1. amorphous SiO2 with 4.1 OH per nm², carrying the product of O-H* + MoCp2H2 → O-MoH(C5H5)2* + H2, reaction MoH(C5H5)2* + H2 → MoH2(C5H5)* + CpH, supercell area 1.45 nm², p_gas = 10 Pa: transition-state theory on HSE06-D3(BJ)//r2SCAN+rVV10 (remark: not checked against measurements; from a constrained structure, not a true saddle; one patch of a glass that a learned potential made; the precursor's own reaction is doubtful; the slab has a lower form; with estimated vibrations) Ea(from adsorbed state, 250 °C) in the Arrhenius rate law 1.95 eV, log10 of the first-order rate constant for reaction of the adsorbed species, in s⁻¹, at 250 °C -7.3, log10 of the reactive sticking probability at 250 °C -19.7